DFT results

At the HSE06 level, the (110) face of CaLa₂Zn (P4mm) (7.7 Å film) shows a work function of 2.82 eV.
At the r2SCAN+rVV10 level, Ba₂SrSn₂Sb₄ (C2/m) shows a density of states within about 0.2 eV of the Fermi level of 0.256 states/eV per atom.
At the rSCAN level, the (100) face of Y₂VAsO₈ (I-4m2) (7.1 Å film) shows an ionization potential of 7.77 eV.
According to GW (G0W0 from r2SCAN), Sb incorporated on the B sublattice in low-pressure magnesium boron nitride (1 in 6) has a calculated widest gap near the Fermi level of 2.353 eV and a calculated gap between filled and empty levels of 2.353 eV.
At the r2SCAN level, the (100) face of HfNb₂VC₄ (I4/mmm) (8.9 Å film) shows a density of states within about 0.2 eV of the Fermi level of 0.302 states/eV per atom.
According to EAM (force field), the (100) surface of Ta4Co5 (I4/mmm) (8.0 Å film) has a surface energy of 2.27 J/m².
At the r2SCAN level, Ni incorporated on the Si sublattice in chalcopyrite magnesium silicon phosphide (I-42d) (1 in 16) shows a lattice constant a of 5.735 Å, a lattice constant c of 10.12 Å, a mean distance from the doped site to its 4 nearest neighbours of 2.210 Å and a change in volume per atom of -0.323 %.
According to HSE12, triuranium octoxide (U₃O₈) (Cmmm) has a largest spin moment on one atom of 0.844 μB.
According to r2SCAN, the (110) face of LaOH (F-43m) (7.9 Å film) has a surface energy of 0.80 J/m².
According to HSE06, As incorporated on the O sublattice in cassiterite (tin dioxide) (1 in 16) has a lattice constant a of 4.880 Å, a lattice constant c of 3.244 Å, a mean distance from the doped site to its 3 nearest neighbours of 2.437 Å and a change in volume per atom of 7.084 %.
At the LDA level, B2 ScAg shows a density of states within about 0.2 eV of the Fermi level of 0.879 states/eV per atom and a mean Fermi velocity of 4.190 10⁵ m/s.
At the r2SCAN level, the (10-11) face of tin(II) bromide (SnBr₂) (P6₃/m) (8.1 Å film) shows an ionization potential of 6.40 eV.
At the MACE-MPA-0 (machine-learned potential) level, a neutral Co vacancy (next to 8 Co, 2 Nb and 2 Ta) in TiTaNbCo₉ (Amm2) (24-atom cell, from the pure elements) (remark: doubtful: the cells may differ in a second way, such as a distortion that only some of them made, so their differences needn't come from the stated change) shows a formation energy of 1.79 eV.
According to r2SCAN, a neutral Ca vacancy (5-fold site) in Ca₅Ge₃ (I4/mcm) (32-atom cell) has a mean outward shift of the defect site's first shell of neighbours of 0.078 Å and a largest shift of a host atom of 0.421 Å.
At the WC level, high-temperature barium germanate (remark: doubtful: it includes the strain energy of another functional's geometry) shows a formation energy of -2.30 eV per atom.
According to PET-OMat-S+D3(BJ) (machine-learned potential), In3Al2P2As3 (Imm2) has a bulk modulus of 65 GPa.
At the r2SCAN level, a neutral Mn vacancy (next to 7 Co, 6 Mn and 1 Pt) in Mn₆Co₅Pt (Immm) (24-atom cell, from the pure elements) shows a formation energy of 3.10 eV.
According to optB88-vdW, a neutral Rh vacancy in V₆RhCu (Pm-3) (32-atom cell) has a density of states within about 0.4 eV of the Fermi level of 1.216 states/eV per atom.
At the PBEsol level, the (11-20) face of MgCdHg₃S₅ (R3m) (6.2 Å film) shows an ionization potential of 5.70 eV.
At the PBEsol level, the (101) surface of Mg2Au3Bi (P4/mmm) (6.3 Å film) (remark: doubtful) shows a density of states within about 0.2 eV of the Fermi level of 0.406 states/eV per atom.
According to HSE06, the (001) surface of SrOsO3 (C2/m) (16.4 Å film) has a calculated smallest direct gap of 0.580 eV.
According to DD-r2SCANH, As incorporated on the Se sublattice (site 1 of 3) in ZrSn₄S₇Se₃ (P3m1) (1 in 9) (remark: doubtful: a missing or small moment may come from starting with too little spin, or none) has a calculated widest gap near the Fermi level of 0.511 eV, a net spin moment of the cell of 0.000 μB and a largest spin moment on one atom of 0.000 μB.
According to r2SCAN, Hf₂TiMo₉ (Immm) has a transverse speed of sound in a polycrystal of 2.802 km/s and an elastic Debye temperature of 368.3 K.
According to BEEF-vdW, Fe7InN2 (Fm-3m) has a volume of 11.6 Å³ per atom.